With r²SCAN, we obtain for brittle cleavage along a (111) sheet of Ti solutes occupying Cu lattice sites in Cu (Fm-3m, no. 225) (Γ_Ti = 4.52 nm⁻² (1 per 4 primitive 2D cells), cell charge q = 0, cut between atomic planes spaced by 2.06 Å, post-cleavage state with Ti on the geometry-optimized surface) a WF (of the face with Ti) of 3.99 eV.